| Formula | Space group | Case | Method | Remark | Ionization energy [eV] |
|---|---|---|---|---|---|
| Cd2Zr3O8(100) slab | C2/m | - | r2SCAN | - | 6.38 |
| CuSiO3 | Pmma | (001) surface | r2SCAN+U+rVV10 | - | 6.80 |
| BN (boron nitride) | R3m | (11-20)-oriented surface | r2SCAN+rVV10 | - | 6.09 |
| Ca2MgMoO6 | P21/c | (010) surface | r2SCAN | - | 6.49 |
| NbMoTe3I | Pmmn | (010) surface | r2SCAN+rVV10 | - | 4.74 |
| Zn2BeO3(100) slab | Imm2 | - | r2SCAN | - | 6.28 |
| ZnGaAlO4 | Imma | (001) surface | r2SCAN | - | 6.58 |
| Cu3(BO3)2 | P-1 | (100) surface | r2SCAN+U+rVV10 | - | 6.16 |
| hexagonal neodymium trihydroxide(10-10) slab | - | - | r2SCAN | 4f levels left out | 5.93 |
| La2HfRuO6(11-2) slab | P21/c | - | r2SCAN | - | 3.77 |
| Hg4Ti6Ta4O25(100) slab | C2 | - | r2SCAN+U | - | 6.28 |
| calcium metagermanate perovskite(012) slab | Pnma | - | r2SCAN | - | 6.83 |